Simulation summary

| Formula | Symmetry | Case | Functional | Remark | Result |
|---|---|---|---|---|---|
| SiO<sub>2</sub>(101) (α-cristobalite, single SiOH: 4.9 nm⁻²) | - | Cl atom (in BCl2; bonded to B; one of 2 alike) of the adsorbed product of the step O-H* + BCl3 → O-BCl2* + HCl, θ = 0.61 nm⁻² | r²SCAN ΔSCF on r²SCAN+rVV10 geometries | its lab check passed, but had no case like this; the product may have lower forms | core-level Cl 2p3/2 binding energy (from the vacuum level of the adsorbate-free surface, calibrated to one measured line) 205.93 eV |
| low-density amorphous InGaZnO<sub>4</sub> (5.24 g/cm³) | - | In atom (bonded to 4 O; 3.42 Å from the defect) at interstitial H (charge -1; as H on metal; nearest metals In at 1.8 Å, Zn at 2.0 Å, Zn at 2.4 Å, Zn at 2.5 Å and In at 3.2 Å) | r2SCAN | such values missed their lab check, which had only other elements; a learned potential made the glass; usually not the lowest form at this charge | quadrupole coupling C_Q of ¹¹⁵In 288 MHz; field-gradient asymmetry η 0.79 |
| Mg-doped tetragonal (P42/nmc) ZrO<sub>2</sub> with Mg on 3.12% of cation sites and compensating vacancies on 1.56% of O sites | - | in-plane lattice fixed to the polar phase's (111) plane at 0% biaxial strain, most stable orientation of this phase, one Zr<sub>31</sub>MgO<sub>63</sub> special quasirandom structure | PBEsol | the same calculation in r2SCAN+rVV10 missed its lab check | energy relative to the polar Pca21 film 16.0 meV per formula unit |
| bare W(110) | - | surface W atom (bonded to 10 W, and to N and Ta of the adsorbate; 0.1 Å above the adsorbate-free surface's top heavy atom) beside reacted Ta(NMe2)5 (split into C8H24N4Ta (on W) and C2H6N (on W)), coverage 0.88 per nm² | r²SCAN on r²SCAN+rVV10 geometries | other products may be lower | Bader charge of W (ground state) 0.17 e; Bader charge of W (with the core hole, counting its charge) -0.44 e |
| free pair of neutral tantalum and tungsten atoms | - | lowest electronic state found, relative to the separated-atom limit | scalar-relativistic ωB97M-V | not checked against measurements | interaction energy (1 Å apart) 258.9 eV |
| RhSiTa | Pnma | at the r2SCAN equilibrium geometry, lattice constants ordered b < a < c | LAK | - | product ρλ of resistivity and mean free path (constant mean free path, along a) 64.1 ×10⁻¹⁶ Ω m²; product ρλ of resistivity and mean free path (constant mean free path, along b) 43.7 ×10⁻¹⁶ Ω m²; product ρλ of resistivity and mean free path (constant mean free path, along c) 59.7 ×10⁻¹⁶ Ω m²; product ρλ of resistivity and mean free path (constant mean free path, from the conductivity's mean over directions) 54.3 ×10⁻¹⁶ Ω m² |
| Y-doped tetragonal (P42/nmc) HfO<sub>2</sub> with Y on 6.25% of cation sites and compensating vacancies on 1.56% of O sites | - | in-plane lattice fixed to the polar phase's (111) plane at +3% biaxial strain, most stable orientation of this phase, one Hf<sub>30</sub>Y<sub>2</sub>O<sub>63</sub> special quasirandom structure | LDA | not checked against measurements; the tetragonal cell is distorted, and is tetragonal only on average | computed band gap (counting any defect levels) 4.21 eV |
| (CH<sub>3</sub>)<sub>3</sub>CN* → CH<sub>3</sub>C(CH<sub>2</sub>)(CH<sub>3</sub>)N* + H* on the Si-terminated tetragonal MoSi<sub>2</sub>(112) surface | - | - | harmonic transition-state theory on r²SCAN+rVV10//rev-vdW-DF2 | the same calculation in rev-vdW-DF2 missed its lab check on barriers | log10 of the forward rate constant in s⁻¹ (200 °C) -4.8; log10 of the forward rate constant in s⁻¹ (300 °C) -1.7; log10 of the forward rate constant in s⁻¹ (400 °C) 0.5 |
| sinoite (N<sub>2</sub>OSi<sub>2</sub>) | - | hydrogen–carbon defect pair (H<sub>i</sub>–C<sub>N</sub>), charge -1, spin 1/2, about C1 symmetry, nucleus: Si with 1 O at 1.64 Å, 3 N at 1.74 to 1.84 Å and 1 H at 1.80 Å, 1.8 Å from the atom with the most spin | r²SCAN on HSE06 geometries | this charge is never the stable one | net spin on the atom (in its Voronoi cell) 0.055 electrons |
| an extra O atom in amorphous Mo2C | - | in one cell, at the highest saddle of the easiest endless path, with nearby atoms Mo 1.94, Mo 1.94, Mo 2.01 Å away, without zero-point energy | RPBE on rescaled r²SCAN geometries | not checked against measurements; for H in metallic glasses such barriers are mostly above the measured ones; a learned potential made the glass | activation energy of permeation (per atom, from triplet O2 gas) 0.42 eV; activation energy of diffusion 2.48 eV |
| bilayer of MoSSe (S-Mo-Se from the bottom) in AbA CbC stacking | - | stacking listed bottom to top, anions in uppercase | LDA | not checked against measurements | valence band maximum relative to the vacuum above -4.810 eV; conduction band minimum relative to the vacuum above -3.837 eV |
| phosphosilicate glass with one P to eight Si (modelled as Si32P4O74) | - | one Xe atom, at one cell's lowest site, centred 3.25 Å from the nearest atom of the undisturbed glass, closest contact Xe to O 3.32 Å | r²SCAN on r²SCAN+rVV10 geometries | not checked against measurements; the glass is a bond-switching model | solution energy (from the free gas, negative if bound) 0.00 eV |
| Bi on Ga's site in free-standing monolayer GaS | - | - | HSE06 | such values missed their lab check | transition level above valence band (0/-1) 2.87 eV; transition level below conduction band (0/-1) 0.37 eV; transition level relative to the vacuum level (0/-1) -3.91 eV; transition level above valence band (-1/-2) 3.50 eV; transition level below conduction band (-1/-2) -0.26 eV; transition level relative to the vacuum level (-1/-2) -3.28 eV |
| (0001) surface of β-Si<sub>3</sub>N<sub>4</sub> bearing 6.0 NH<sub>2</sub> and 6.0 NH per square nanometer | - | band of the symmetric N-H stretch of NH2 bonded to Si (one mode per cell) at the reacting site after the step N-H* + MoF6 → N-MoF5* + HF, 1.5 nm² supercell | rev-vdW-DF2 | the product may have lower forms | mean length of the stretching bonds 1.022 Å |
| MgSiO<sub>3</sub> in non-crystalline form | - | reaction Si-O + H2O → Si-OH + H-O of one molecule with one Si-O bond, a single typical 1.62 Å bond between the attacked Si (bound to 4 O) and the leaving O (bound to 2 Si, bond angle 122°) | PBE0-D3(BJ) on r²SCAN+rVV10 geometries | barely checked against measurements; a learned potential made the glass; other bonds change too; probably about 0.2 eV too low, to judge by coupled cluster on molecules; the search is unsure in glasses with a metal; the highest of 2 saddles; includes the molecule's move from another atom, where it may react more easily; the attacked bond doesn't fully break | activation barrier (from the molecule's lowest state beside the bond) 1.71 eV |
| gaseous AlMePh | - | name: methyl(phenyl)aluminium | ωB97X-D3(BJ) | - | zero-point energy 3.448 eV |
| reaction CH<sub>2</sub>FCHF<sub>2</sub>(g) + e⁻ → CH<sub>2</sub>FCHF⁺(g) + F⁻(g) + e⁻ | - | parent molecule: 1,1,2-trifluoroethane | B2GP-PLYP-D3(BJ)//ωB97X-D3(BJ) | not checked against measurements | thermochemical threshold energy at 0 K 10.12 eV |
| F/TiSi(210) (atomic adlayer, Si-terminated substrate, b < c < a) | - | 0.97 nm² surface supercell | RPBE//rev-vdW-DF2 | not checked against measurements; the surface itself rearranges; at best metastable in rev-vdW-DF2; may be far too high, as forms that rebuild the surface were set aside | mean formation energy per adsorbate (18.5 per nm², against F2(g)) -3.12 eV |
| O-precovered Ru(0001) (0.25 ML, hcp sites, 2×2) | - | Si atom (bonded to 4 C) of intact adsorbed SiMe4, θ = 0.99 nm⁻² | r²SCAN ΔSCF on r²SCAN+rVV10 geometries | its lab check passed, but had no case like this; the hole is probably overscreened in this small cell | core-level Si 2p3/2 binding energy (from the Fermi level, calibrated to one measured line) 99.98 eV |
| non-crystalline In-Ga oxide of metal composition In:Ga = 1:2 | - | O vacancy (charge +1; the missing O was bonded to 1 In and 2 Ga; nearest metals Ga at 1.8 Å, Ga at 1.9 Å, In at 2.0 Å, Ga at 3.0 Å and Ga at 3.3 Å) | HSE06 on r²SCAN geometries | not checked against measurements; a learned potential made the glass; this form is never the stable one in HSE06 | standard deviation of the whole ESR pattern from In, Ga and H hyperfine splittings 119.7 mT; standard deviation of the whole ESR pattern from In, Ga and H hyperfine splittings (without the nucleus that adds most) 79.7 mT; participation ratio of the spin (as a share of a cell of about 180 atoms) 0.043 |
| gas-phase dissociative ionization e⁻ + BMe(OMe) → B(OMe)⁺ + CH3 + 2 e⁻ | - | - | CCSD(T)//ωB97X-D3(BJ) | not checked against measurements | thermochemical threshold energy at 0 K 11.32 eV |
| amorphous multicomponent oxide with In, Ga and Zn cations in a mole ratio of 3:2:1 | - | O atom (bonded to 2 In, 1 Ga and 1 Zn; 3.20 Å from the defect) at interstitial H (charge +1; as a hydroxyl; nearest metals Ga at 2.4 Å, Zn at 2.5 Å, Ga at 3.1 Å, In at 3.2 Å and Zn at 3.7 Å) | HSE06 on r²SCAN geometries | such values missed their lab check; a learned potential made the glass | quadrupole coupling C_Q of ¹⁷O 4.25 MHz |
| NiSi | Pnma | free-standing 0.43 nm diameter [010] nanowire, 4 atoms per repeat, as Ni2Si2 | RPBE on rescaled r²SCAN geometries | this method missed its lab check on elements' work functions; counted from a Fermi level inside its gap | work function 4.58 eV |
| monoclinic HfO<sub>2</sub> | - | hydrogen–carbon defect pair (H<sub>i</sub>–C<sub>O</sub>), at the O site with 3 Hf neighbors (average distance 2.08 Å), spin moment 0 μB in the +1 charge state and 1 μB in the 0 charge state | HSE06 | it has rearranged away from the named sites; a lower electronic state was found; one charge is never the lowest (negative U); such values missed their lab check | relaxation energy (charge +1, from the geometry of charge 0) 2.35 eV |
| an isolated pair of neutral O and W atoms | - | lowest electronic state found | scalar-relativistic r²SCAN | - | highest occupied orbital energy (0.2 Å apart) -3.76 eV; highest occupied orbital energy (0.25 Å apart) -3.71 eV; highest occupied orbital energy (0.3 Å apart) -3.82 eV; highest occupied orbital energy (0.35 Å apart) -4.46 eV; highest occupied orbital energy (0.4 Å apart) -4.84 eV; highest occupied orbital energy (0.45 Å apart) -4.89 eV |
| reaction SiN(C(CH3)(NCH(CH3)2))(CH(CH3)2)* → iPr-amd* + Si* on Si-terminated NiSi2(111) | - | iPr-amd: N,N'-diisopropylacetamidinate | optB88-vdW//rev-vdW-DF2 | not checked against measurements | reaction energy (each species adsorbed separately) -0.36 eV |
| single Au atom on freestanding pristine monolayer WSe<sub>2</sub> in the 1H phase | - | - | rev-vdW-DF2 on r²SCAN+rVV10 geometries | the same calculation in r2SCAN+rVV10 missed its lab check | binding energy (at its deepest site, against the free atom, positive if bound) 0.86 eV; energy relative to the free atom (at the transition state for passing through) 3.69 eV |
| the reaction SiH2CH2CHCH2* → CH2CHCH2* + SiH2* on Co/Si-terminated CoSi(100) | - | - | harmonic transition-state theory on RPBE//rev-vdW-DF2 | - | log10 of the forward rate constant in s⁻¹ (200 °C) 1.3; log10 of the forward rate constant in s⁻¹ (300 °C) 3.2; log10 of the forward rate constant in s⁻¹ (400 °C) 4.6; log10 of the backward rate constant in s⁻¹ (300 °C, per site at unit coverages) 5.7 |
| bare molybdenum(110) | - | reaction Hf(NMe2)4 → C8H23HfN4* + H* (by C-H scission; Hf(NMe2)4 = tetrakis(dimethylamido)hafnium) at a full inhibitor layer of bis(dimethylamino)dimethylsilane (bound by SiMe2(NMe2)2 → SiC6H17N2* + ½ H2; 2.0 per nm²), 1.54 nm² surface unit cell | r²SCAN+rVV10 | not checked against measurements; a product has no bond to the surface, and might desorb; the inhibitors move aside, over an unknown barrier | reaction energy (from the separated reactants to the adsorbed products) 0.18 eV |
| unpassivated clean GaN(10-10) surface | - | reaction Mg(C5H5)2(g) → MgC5H5* + C5H5* (dissociative adsorption; MgC5H5 goes to the N atom and C5H5 to the Ga atom) at two bonded surface atoms (bare Ga and bare N), surface cell area 1.32 nm² | r²SCAN+rVV10 | not checked against measurements | reaction energy (from the separated reactants to the product, at the best site found) -1.05 eV |
| polar orthorhombic (Pca21) ZrO2 with Ba on 3.12% of the cation sites and compensating vacancies on 1.56% of the O sites | - | (111) film at +3% biaxial strain, one quasi-random Zr31BaO63 cell, single domain, axis 1 the long one and 3 along the polarization as counted from fluorite | PBEsol | not checked against measurements | piezoelectric constant d33,f of a clamped film (along its normal) 0.93 pm/V |
| ZnEt2 adsorbed on bare Cu(111) | - | coverage 0.67 × 10¹⁴ cm⁻², molecular state | vdW-DF2 | the same calculation in r2SCAN+rVV10 missed its lab check; at best metastable, as a reacted form is lower in r2SCAN+rVV10 | adsorption energy (negative if bound) -0.48 eV |